tetragonal Hf2ZrGeO8 (space group I-42m) / PBE0 (remark: without LO-TO splitting) / ω_max(Γ): 780 1/cm
CF-type monocalcium aluminate / r²SCAN (remark: without LO-TO splitting) / ω_max(Γ): 796 1/cm
trigonal Sr4Nb2O9 (space group P-3c1) / r²SCAN (remark: without LO-TO splitting) / ω_max(Γ): 743 1/cm
trigonal Pb3Zn3WO6(PO4)2 (space group P321) / r²SCANh (remark: without LO-TO splitting) / ω_max(Γ): 1087 1/cm